Simulation summary

When Sr2Cu2VF12 [P-1, #2] is calculated with r2SCAN+U, the magnetic moment per atom is 0.00 μ_B/atom.
We ran DFT (r2SCAN) on Ir6Sn5B2 [P-62m, #189] and found that its magnetic moment per atom is 0.00 μ_B/atom.
We ran DFT (r2SCAN) on MnAl5 [C2/m, #12] and found that its magnetic moment per atom is 0.00 μ_B/atom.
We ran DFT (r2SCAN) on YMn6Ge6 [P6/mmm, #191] and found that its magnetic moment per atom is 0.00 μ_B/atom.
When Sc2FeRh5B2 [P4/mbm, #127] is calculated with DFT (r2SCAN), the magnetic moment per atom is 0.47 μ_B/atom. Measurements on it find a saturation moment per atom of 0.33 μB (ordered Ti3Co5B2 type, maximum measured value).
When KFeAlH6 [Imma] is calculated with DFT (r2SCAN), the magnetic moment per atom is 0.00 μ_B/atom.
We ran DFT (r2SCAN) on Rb2CuVS4 [Fddd, #70] and found that its magnetic moment per atom is 0.00 μ_B/atom.
We ran DFT (r2SCAN) on MgIn2N2 [R-3m, #166] and found that its magnetic moment per atom is 0.00 μ_B/atom.
We ran hybrid DFT (HSE06) on Y2MnSe4 [Fd-3m, #227] and found that its magnetic moment per atom is 0.00 μ_B/atom.
We ran DFT (r2SCAN) on Li5Ni3N3 [P-62m, #189] and found that its magnetic moment per atom is 0.00 μ_B/atom.
When Cr3Pt [Pm-3n] is calculated with DFT (r2SCAN), the magnetic moment per atom is 0.00 μ_B/atom.
When Hf2Co17 [R-3m, #166] is calculated with DFT (r2SCAN), the magnetic moment per atom is 1.45 μ_B/atom.
We ran revTPSS on A15 Mo3Pt [Pm-3n, #223] and found that its magnetic moment per atom is 0.00 μ_B/atom.
When monoclinic Ga2S3 [Cc] is calculated with DFT (r2SCAN), the magnetic moment per atom is 0.00 μ_B/atom.
We ran DFT (r2SCAN) on Os5AlSi4 [P4/mmm, #123] and found that its magnetic moment per atom is 0.00 μ_B/atom.
When Y3Si [Pnma, #62] is calculated with DFT (r2SCAN) (remark: the magnetic order is undecided), the magnetic moment per atom is 0.28 μ_B/atom.